Simulation summary

Formula & Method & Remark & Result \\
\hline
amorphous Si73Al17Ge10 oxide & r2SCAN+rVV10 & a learned potential made the glass; the cells have voids & harmonic lattice specific heat C_V at 500 K 0.918 kJ/(kg K); harmonic lattice specific heat C_V at 600 K 0.977 kJ/(kg K) \\
amorphous In95Sn5 oxide & r2SCAN+rVV10 & a learned potential made the glass & harmonic lattice specific heat C_V at 100 K 0.165 kJ/(kg K); harmonic lattice specific heat C_V at 150 K 0.238 kJ/(kg K); harmonic lattice specific heat C_V at 200 K 0.293 kJ/(kg K); harmonic lattice specific heat C_V at 250 K 0.332 kJ/(kg K); harmonic lattice specific heat C_V at room temperature 0.360 kJ/(kg K); harmonic lattice specific heat C_V at 400 K 0.394 kJ/(kg K) \\
a-Ta19Hf11.2O69.8 & r2SCAN+rVV10 & a learned potential made the glass & harmonic lattice specific heat C_V at 500 K 0.336 kJ/(kg K); harmonic lattice specific heat C_V at 600 K 0.348 kJ/(kg K) \\
amorphous Hf54Sc46 oxide & r2SCAN+rVV10 & a learned potential made the glass & harmonic lattice specific heat C_V at 100 K 0.140 kJ/(kg K); harmonic lattice specific heat C_V at 150 K 0.218 kJ/(kg K); harmonic lattice specific heat C_V at 200 K 0.280 kJ/(kg K); harmonic lattice specific heat C_V at 250 K 0.326 kJ/(kg K); harmonic lattice specific heat C_V at room temperature 0.359 kJ/(kg K); harmonic lattice specific heat C_V at 400 K 0.401 kJ/(kg K) \\
a-GeSeS (atomic ratio Ge:Se:S = 42:30:28) & r2SCAN+rVV10 & a learned potential made the glass & harmonic lattice specific heat C_V at 500 K 0.384 kJ/(kg K); harmonic lattice specific heat C_V at 600 K 0.387 kJ/(kg K) \\
a-Si22.9Zr6.2Al5.1O65.8 & r2SCAN+rVV10 & a learned potential made the glass & harmonic lattice specific heat C_V at 100 K 0.238 kJ/(kg K); harmonic lattice specific heat C_V at 150 K 0.372 kJ/(kg K); harmonic lattice specific heat C_V at 200 K 0.484 kJ/(kg K); harmonic lattice specific heat C_V at 250 K 0.576 kJ/(kg K); harmonic lattice specific heat C_V at room temperature 0.652 kJ/(kg K); harmonic lattice specific heat C_V at 400 K 0.765 kJ/(kg K) \\
a-Si26.9Al11.5O42.5N19.1 & r2SCAN+rVV10 & a learned potential made the glass & harmonic lattice specific heat C_V at 500 K 0.977 kJ/(kg K); harmonic lattice specific heat C_V at 600 K 1.04 kJ/(kg K) \\
amorphous Si79Al21 oxynitride with 27% N & r2SCAN+rVV10 & a learned potential made the glass & harmonic lattice specific heat C_V at 100 K 0.227 kJ/(kg K); harmonic lattice specific heat C_V at 150 K 0.382 kJ/(kg K); harmonic lattice specific heat C_V at 200 K 0.517 kJ/(kg K); harmonic lattice specific heat C_V at 250 K 0.632 kJ/(kg K); harmonic lattice specific heat C_V at room temperature 0.729 kJ/(kg K); harmonic lattice specific heat C_V at 400 K 0.875 kJ/(kg K) \\
a-Si16.1Al14.7Zr5O64.2 & r2SCAN+rVV10 & a learned potential made the glass & harmonic lattice specific heat C_V at 500 K 0.871 kJ/(kg K); harmonic lattice specific heat C_V at 600 K 0.921 kJ/(kg K) \\
a-Zr0.7La0.3Ox & r2SCAN+rVV10 & a learned potential made the glass & harmonic lattice specific heat C_V at 100 K 0.175 kJ/(kg K); harmonic lattice specific heat C_V at 150 K 0.265 kJ/(kg K); harmonic lattice specific heat C_V at 200 K 0.332 kJ/(kg K); harmonic lattice specific heat C_V at 250 K 0.380 kJ/(kg K); harmonic lattice specific heat C_V at room temperature 0.414 kJ/(kg K); harmonic lattice specific heat C_V at 400 K 0.455 kJ/(kg K) \\
amorphous As13Te87 & r2SCAN+rVV10 & a learned potential made the glass & harmonic lattice specific heat C_V at 500 K 0.205 kJ/(kg K); harmonic lattice specific heat C_V at 600 K 0.205 kJ/(kg K) \\
amorphous CoP alloy (atomic ratio Co:P = 81:19) & r²SCAN & a learned potential made the glass; some cells are partly ordered & harmonic lattice specific heat C_V at 100 K 0.236 kJ/(kg K); harmonic lattice specific heat C_V at 150 K 0.326 kJ/(kg K); harmonic lattice specific heat C_V at 200 K 0.375 kJ/(kg K); harmonic lattice specific heat C_V at 250 K 0.403 kJ/(kg K); harmonic lattice specific heat C_V at room temperature 0.420 kJ/(kg K); harmonic lattice specific heat C_V at 400 K 0.439 kJ/(kg K) \\
a-Hf22.2Al14.3Sr5.5O31.3N26.7 & r2SCAN+rVV10 & a learned potential made the glass & harmonic lattice specific heat C_V at 500 K 0.383 kJ/(kg K); harmonic lattice specific heat C_V at 600 K 0.398 kJ/(kg K) \\
a-Si29.3Ba6O64.7 & r2SCAN+rVV10 & a learned potential made the glass & harmonic lattice specific heat C_V at 100 K 0.237 kJ/(kg K); harmonic lattice specific heat C_V at 150 K 0.348 kJ/(kg K); harmonic lattice specific heat C_V at 200 K 0.440 kJ/(kg K); harmonic lattice specific heat C_V at 250 K 0.516 kJ/(kg K); harmonic lattice specific heat C_V at room temperature 0.580 kJ/(kg K); harmonic lattice specific heat C_V at 400 K 0.677 kJ/(kg K) \\
amorphous Hf60Ta29Al11 oxide & r2SCAN+rVV10 & a learned potential made the glass & harmonic lattice specific heat C_V at 100 K 0.121 kJ/(kg K); harmonic lattice specific heat C_V at 150 K 0.180 kJ/(kg K); harmonic lattice specific heat C_V at 200 K 0.227 kJ/(kg K); harmonic lattice specific heat C_V at 250 K 0.263 kJ/(kg K); harmonic lattice specific heat C_V at room temperature 0.290 kJ/(kg K); harmonic lattice specific heat C_V at 400 K 0.326 kJ/(kg K) \\
a-Sn26.8In5.8Si1.7O65.7 & r2SCAN+rVV10 & a learned potential made the glass & harmonic lattice specific heat C_V at 100 K 0.157 kJ/(kg K); harmonic lattice specific heat C_V at 150 K 0.235 kJ/(kg K); harmonic lattice specific heat C_V at 200 K 0.297 kJ/(kg K); harmonic lattice specific heat C_V at 250 K 0.343 kJ/(kg K); harmonic lattice specific heat C_V at room temperature 0.377 kJ/(kg K); harmonic lattice specific heat C_V at 400 K 0.422 kJ/(kg K) \\
amorphous Si70Al30 oxynitride with 32% N & r2SCAN+rVV10 & a learned potential made the glass & harmonic lattice specific heat C_V at 500 K 0.978 kJ/(kg K); harmonic lattice specific heat C_V at 600 K 1.04 kJ/(kg K) \\
a-Bi20La20O60 & r2SCAN+rVV10 & a learned potential made the glass & harmonic lattice specific heat C_V at 100 K 0.149 kJ/(kg K); harmonic lattice specific heat C_V at 150 K 0.199 kJ/(kg K); harmonic lattice specific heat C_V at 200 K 0.232 kJ/(kg K); harmonic lattice specific heat C_V at 250 K 0.255 kJ/(kg K); harmonic lattice specific heat C_V at room temperature 0.269 kJ/(kg K); harmonic lattice specific heat C_V at 400 K 0.287 kJ/(kg K) \\
a-Si20.9Bi8.7Hf5.2O65.2 & r2SCAN+rVV10 & a learned potential made the glass & harmonic lattice specific heat C_V at 100 K 0.166 kJ/(kg K); harmonic lattice specific heat C_V at 150 K 0.239 kJ/(kg K); harmonic lattice specific heat C_V at 200 K 0.298 kJ/(kg K); harmonic lattice specific heat C_V at 250 K 0.345 kJ/(kg K); harmonic lattice specific heat C_V at room temperature 0.383 kJ/(kg K); harmonic lattice specific heat C_V at 400 K 0.439 kJ/(kg K) \\
a-Zn13.2Al12.8In11.1Ga5.5O57.4 & r2SCAN+rVV10 & a learned potential made the glass & harmonic lattice specific heat C_V at 100 K 0.205 kJ/(kg K); harmonic lattice specific heat C_V at 150 K 0.304 kJ/(kg K); harmonic lattice specific heat C_V at 200 K 0.384 kJ/(kg K); harmonic lattice specific heat C_V at 250 K 0.444 kJ/(kg K); harmonic lattice specific heat C_V at room temperature 0.490 kJ/(kg K); harmonic lattice specific heat C_V at 400 K 0.549 kJ/(kg K) \\
a-In25.9Ga9.4Sn3.9O60.8 & r2SCAN+rVV10 & a learned potential made the glass & harmonic lattice specific heat C_V at 500 K 0.445 kJ/(kg K); harmonic lattice specific heat C_V at 600 K 0.458 kJ/(kg K) \\
amorphous Ge50Sn10Te23S17 & r2SCAN+rVV10 & a learned potential made the glass & harmonic lattice specific heat C_V at 100 K 0.210 kJ/(kg K); harmonic lattice specific heat C_V at 150 K 0.250 kJ/(kg K); harmonic lattice specific heat C_V at 200 K 0.269 kJ/(kg K); harmonic lattice specific heat C_V at 250 K 0.279 kJ/(kg K); harmonic lattice specific heat C_V at room temperature 0.286 kJ/(kg K); harmonic lattice specific heat C_V at 400 K 0.292 kJ/(kg K) \\
a-Zr20.7Ti12.7O66.7 & r2SCAN+rVV10 & a learned potential made the glass & harmonic lattice specific heat C_V at 500 K 0.622 kJ/(kg K); harmonic lattice specific heat C_V at 600 K 0.644 kJ/(kg K) \\
amorphous Ta75Ti15Ba10 oxide & r2SCAN+rVV10 & a learned potential made the glass & harmonic lattice specific heat C_V at 500 K 0.374 kJ/(kg K); harmonic lattice specific heat C_V at 600 K 0.388 kJ/(kg K) \\
amorphous ZrSi alloy (atomic ratio Zr:Si = 61:39) & r²SCAN & a learned potential made the glass & harmonic lattice specific heat C_V at 100 K 0.202 kJ/(kg K); harmonic lattice specific heat C_V at 150 K 0.270 kJ/(kg K); harmonic lattice specific heat C_V at 200 K 0.307 kJ/(kg K); harmonic lattice specific heat C_V at 250 K 0.328 kJ/(kg K); harmonic lattice specific heat C_V at room temperature 0.341 kJ/(kg K); harmonic lattice specific heat C_V at 400 K 0.355 kJ/(kg K) \\
a-FeBP (atomic ratio Fe:B:P = 57:25:18) & r²SCAN & a learned potential made the glass & harmonic lattice specific heat C_V at 500 K 0.574 kJ/(kg K); harmonic lattice specific heat C_V at 600 K 0.587 kJ/(kg K) \\
a-Si27.3La14.7O20.3N37.7 & r2SCAN+rVV10 & a learned potential made the glass & harmonic lattice specific heat C_V at 100 K 0.169 kJ/(kg K); harmonic lattice specific heat C_V at 150 K 0.256 kJ/(kg K); harmonic lattice specific heat C_V at 200 K 0.330 kJ/(kg K); harmonic lattice specific heat C_V at 250 K 0.392 kJ/(kg K); harmonic lattice specific heat C_V at room temperature 0.442 kJ/(kg K); harmonic lattice specific heat C_V at 400 K 0.515 kJ/(kg K) \\
a-GeSbTeSe (atomic ratio Ge:Sb:Te:Se = 32:15:25:28) & r2SCAN+rVV10 & a learned potential made the glass & harmonic lattice specific heat C_V at 100 K 0.199 kJ/(kg K); harmonic lattice specific heat C_V at 150 K 0.228 kJ/(kg K); harmonic lattice specific heat C_V at 200 K 0.241 kJ/(kg K); harmonic lattice specific heat C_V at 250 K 0.248 kJ/(kg K); harmonic lattice specific heat C_V at room temperature 0.252 kJ/(kg K); harmonic lattice specific heat C_V at 400 K 0.256 kJ/(kg K) \\
a-SiN:H (46 at.% Si, 46 at.% N and 8 at.% H, 2.984 g/cc) & r2SCAN+rVV10 & a learned potential made the glass & harmonic lattice specific heat C_V at 500 K 0.978 kJ/(kg K); harmonic lattice specific heat C_V at 600 K 1.05 kJ/(kg K) \\
a-La16.9Hf14Si5.9O59.4N3.8 & r2SCAN+rVV10 & a learned potential made the glass & harmonic lattice specific heat C_V at 100 K 0.149 kJ/(kg K); harmonic lattice specific heat C_V at 150 K 0.212 kJ/(kg K); harmonic lattice specific heat C_V at 200 K 0.259 kJ/(kg K); harmonic lattice specific heat C_V at 250 K 0.294 kJ/(kg K); harmonic lattice specific heat C_V at room temperature 0.319 kJ/(kg K); harmonic lattice specific heat C_V at 400 K 0.352 kJ/(kg K) \\
a-B25.7Y6.4P5.7O62.3 & r2SCAN+rVV10 & a learned potential made the glass & harmonic lattice specific heat C_V at 500 K 0.921 kJ/(kg K); harmonic lattice specific heat C_V at 600 K 0.990 kJ/(kg K) \\
a-AsSbTe (atomic ratio As:Sb:Te = 21:32:47) & r2SCAN+rVV10 & a learned potential made the glass & harmonic lattice specific heat C_V at 100 K 0.177 kJ/(kg K); harmonic lattice specific heat C_V at 150 K 0.197 kJ/(kg K); harmonic lattice specific heat C_V at 200 K 0.205 kJ/(kg K); harmonic lattice specific heat C_V at 250 K 0.209 kJ/(kg K); harmonic lattice specific heat C_V at room temperature 0.212 kJ/(kg K); harmonic lattice specific heat C_V at 400 K 0.214 kJ/(kg K) \\